DFT results

| compound | method | remark | area-normalized resistance [fΩ m²] | mean electron reflection probability [%] | Landauer conductance divided by cross-sectional area [×10¹⁵ S/m²] |
|---|---|---|---|---|---|
| Σ7 (0001) twist grain boundary in hcp Hf | LAK + Landauer transport | the same calculation in r2SCAN missed its lab check; may include another fault beside the boundary | 2.63 | 59.0 | 0.2242 |
| the Σ17 (223) twin boundary in B20 CoSi | PBEsol + Landauer transport | the same calculation in r2SCAN missed its lab check on pure metals' clean boundaries; a lower structure may exist; sensitive to the cell, as the crystal has few channels; its magnetic state is unsure | 17.7 | 57.7 | 0.03249 |